MoTlOI4 in C2, no. 5 by r2SCAN+rVV10 (remark: not the ground state) => average interlayer distance d 6.816 Å
Hf2Se3Te in Pm by HSE06+D3 => average interlayer distance d 6.512 Å
W2Mo3S5Se5 in Cm, no. 8 by r2SCAN+D3(BJ) => average interlayer distance d 6.377 Å
InGa5Te4S2 in Cm, no. 8 by r2SCAN+D3(BJ) => average interlayer distance d 7.570 Å
Bi2Sb4SeTe8 in Cm, no. 8 by HSE06+D3 => average interlayer distance d 10.26 Å
Ta2W3S10 in Cm by r2SCAN+D3(BJ) => average interlayer distance d 6.071 Å
SnTaVS6 in Cm, no. 8 by r2SCAN+D3(BJ) => average interlayer distance d 5.782 Å
SnI2 in C2/m by r2SCAN+rVV10 => average interlayer distance d 5.857 Å
ordered W0.5Mo0.5O3 in Pm, no. 6 by r2SCAN+rVV10 => average interlayer distance d 6.874 Å
Mo3Re2S10 in Cm, no. 8 by r2SCAN+D3(BJ) => average interlayer distance d 6.123 Å
Ge2Sb4STe7 in Pm, no. 6 by r2SCAN+rVV10 => average interlayer distance d 13.85 Å
HfSSe in C2/m by r2SCAN+D3(BJ) => average interlayer distance d 6.078 Å